First-principles data

* Ba3(AsO4)2 [R-3m], (0001) surface: DFT (r2SCAN) semi-local DFT electron affinity (EA) -0.29 eV, IE (semilocal DFT) 4.88 eV